SrZrO3/Bi0.5Y0.5LuO3 heterojunction grown on Ca0.5Pb0.5SnO3(001)
functional: a dielectric-dependent hybrid + SOC
hole barrier from the first layer into the second: -1.699 eV
calculated first layer's gap: 5.872 eV
calculated second layer's gap: 4.034 eV

Ga0.5625Al0.4375P/In0.25Al0.3125Ga0.4375P heterojunction grown on Ga0.5625Al0.4375P(001)
functional: HSE06 + SOC
electron barrier from the first layer into the second: 0.003 eV
hole barrier from the first layer into the second: -0.215 eV
calculated first layer's gap: 2.235 eV
calculated second layer's gap: 2.023 eV

AlIr on amorphous SiO2
functional: DFT (r2SCAN)
remark: a learned potential made the glass
effective work function: 4.144 eV
work function of the parted electrode: 4.287 eV
unrelaxed work of separation: 1.166 J/m²

Pm-3m NbRh3(111)/R-3 Te4O9(0001) interface
functional: r2SCAN+rVV10
shortest distance across: 1.91 Å
interface dipole: 0.34 eV

YSi on Si(110), with segregated H
functional: DFT (r2SCAN)
interface energy: 0.76 J/m²

crystalline HfMoN2 on amorphous ZrO2 with 4.5 O/nm² between them
functional: DFT (r2SCAN)
remark: a learned potential made the glass
work function of the parted electrode: 5.838 eV

Ag(111)/LaAlO3(11−20)
functional: r2SCAN+rVV10
spacing: 2.24 Å

Fm-3m ZrO2(110)/F-43m CdSe(110) interface
functional: r2SCAN+rVV10
work of separation: 0.72 J/m²
shortest distance across: 2.23 Å
interface dipole: -1.80 eV